tetragonal SiGe7 (P-4m2) by DFT-r2SCAN -> lowest q = 0 optical phonon frequency ν_opt (minus sign if imaginary) 74.64 cm-1
tetragonal NbRhPtCu (I-4m2) by SevenNet-0 (machine-learned potential) -> lowest q = 0 optical phonon frequency ν_opt (minus sign if imaginary) 83.49 cm-1
1T-TiS2 (P-3m1), -1% uniaxial strain along [11-20] by DFT (LDA) -> lowest q = 0 optical phonon frequency ν_opt (minus sign if imaginary) 197.6 cm-1
orthorhombic Sr2Ta2O7 (Cmcm), at 5 gigapascals by DFT-r2SCAN -> lowest q = 0 optical phonon frequency ν_opt (minus sign if imaginary) -56.84 cm-1, mean high-frequency relative permittivity 4.156, n_avg (long-wavelength limit, mean over directions) 2.039
D03 Cu3Al, -1.5% uniaxial strain parallel to [111] by DFT-PBEsol -> lowest q = 0 optical phonon frequency ν_opt (minus sign if imaginary) 161.2 cm-1
cubic Pb2AlNbO6 (Fm-3m), strained +1.2% in shear between [001] and [110] by DFT-r2SCAN -> lowest q = 0 optical phonon frequency ν_opt (minus sign if imaginary) -28.14 cm-1, mean high-frequency relative permittivity 6.129, n_avg (long-wavelength limit, mean over directions) 2.476
cubic TaPtCuZn (F-43m) by DFT-r2SCAN -> lowest q = 0 optical phonon frequency ν_opt (minus sign if imaginary) 115.5 cm-1
HgP2 (P63/mmc) by MACE-MPA-0 (machine-learned potential) (remark: doubtful: it relaxed to a cell whose proportions differ from the given one's by over 8%) -> lowest q = 0 optical phonon frequency ν_opt (minus sign if imaginary) 12.02 cm-1
rhombohedral K4ZnSb2 (R-3m), +2% equibiaxial strain in (10-10) by DFT-HSE06 -> lowest q = 0 optical phonon frequency ν_opt (minus sign if imaginary) 27.00 cm-1
rhombohedral CdAl4As4S (R3m), +0.5% equibiaxial strain in (10-10) by DFT-r2SCAN -> lowest q = 0 optical phonon frequency ν_opt (minus sign if imaginary) 42.05 cm-1
trigonal MgAs2O6 (P-31m), -0.8% uniaxial strain parallel to [11-20] by DFT-r2SCAN -> lowest q = 0 optical phonon frequency ν_opt (minus sign if imaginary) 196.2 cm-1
8H-ZnS (P63mc), +1.6% biaxial strain in the (11-20) plane, other dimensions held by DFT-PBEsol -> lowest q = 0 optical phonon frequency ν_opt (minus sign if imaginary) 33.38 cm-1, mean high-frequency relative permittivity 6.097, n_avg (long-wavelength limit, mean over directions) 2.469; vs measured: unstrained ZnS (phase not stated): refractive index = 2.356 (298 K); unstrained ZnS (zincblende, F-43m): electronic permittivity = 5.105 (polycrystal, CVD multispectral grade, high-frequency limit)
RbSeO4 (P-1), on the lattice of KSeO4 by HISS -> lowest q = 0 optical phonon frequency ν_opt (minus sign if imaginary) 45.24 cm-1
tetragonal Sr2Mn2OTe2F2 (I4/mmm) by CHGNet 0.3.0 (machine-learned potential) -> lowest q = 0 optical phonon frequency ν_opt (minus sign if imaginary) 10.20 cm-1
tetragonal AgHg2GaS4 (I-42m), +2% equibiaxial strain in (001) by DFT-HSE06 -> lowest q = 0 optical phonon frequency ν_opt (minus sign if imaginary) 28.60 cm-1
monoclinic Ag2ZnGeSeTe3 (Cm) by DFT-r2SCAN -> lowest q = 0 optical phonon frequency ν_opt (minus sign if imaginary) 31.84 cm-1
orthorhombic Sc4GaN5 (Immm) by DFT-PBEsol -> lowest q = 0 optical phonon frequency ν_opt (minus sign if imaginary) 91.67 cm-1
Ti4CuAg (Cmmm) by DFT-r2SCAN -> lowest q = 0 optical phonon frequency ν_opt (minus sign if imaginary) 102.1 cm-1
cubic LaSc3S4 (Pm-3m) by DFT-r2SCAN -> lowest q = 0 optical phonon frequency ν_opt (minus sign if imaginary) 95.32 cm-1
orthorhombic CaInGa2 (Cmcm) by DFT-PBEsol -> lowest q = 0 optical phonon frequency ν_opt (minus sign if imaginary) 64.10 cm-1
orthorhombic Nb2WMo3 (Cmm2) by DFT-PBEsol -> lowest q = 0 optical phonon frequency ν_opt (minus sign if imaginary) 66.73 cm-1, dimensionless electron–phonon coupling λel-ph 0.323, electron mean free path at 300 K 12.40 nm
tetragonal SrRh2B2N (I4/mmm) by optPBE-vdW -> lowest q = 0 optical phonon frequency ν_opt (minus sign if imaginary) 123.2 cm-1
isokite (CaMgPO4F), strained +2.25% in shear between [100] and [010] by DFT-r2SCAN -> lowest q = 0 optical phonon frequency ν_opt (minus sign if imaginary) 53.77 cm-1, mean high-frequency relative permittivity 2.623, n_avg (long-wavelength limit, mean over directions) 1.619; vs measured: unstrained CaMgPO4F (isokite, C2/c): refractive index = 1.594 (at 589 nm, monoclinic)
Mo2CrS2Se4 (P3m1) by DFT (LDA) (remark: not the ground state; doubtful) -> lowest q = 0 optical phonon frequency ν_opt (minus sign if imaginary) 10.92 cm-1